Simulation summary

According to HSE06, F interstitial near the amorphous HfO₂/amorphous InGaZn₄O₇ interface (1.9 Å into the amorphous InGaZn4O7 from interface 1, bonded to 2 Zn at charge -1) (remark: one site in one model; shallow levels aren't counted; includes a wider rearrangement of the stack; the defect moves or rebonds away from this site) has a stable defect charge from VBM to CBM of amorphous InGaZn₄O₇ of -1 e.

According to DD-PBE0, self-trapped holes (a peroxide at charge +2) in amorphous InGaZnO4 (cooled at 3 K/ps) (on atoms within a few Å of an O site at the top of the valence band, originally bonded to Ga at 1.86 Å, Zn at 2.01 Å, Ga at 2.08 Å, Zn at 2.16 Å) (remark: a learned potential made the glass; not checked against measurements, and a related check on crystals missed; one site in one model) has a (2+/0) transition level below the conduction band of 1.95 eV and a (2+/0) transition level above the valence band of 1.56 eV.